Computed values

| Compound | Space group | Theory | Mean free path of electrons at 300 K in r2SCAN [nm] |
|---|---|---|---|
| TaWB2 | I-4m2 | phonons alone in r²SCAN, at 300 K | 8.5 |